trigonal HgZnSe2 (P3m1) by GGA-PBEsol -> formation energy -0.40 eV per atom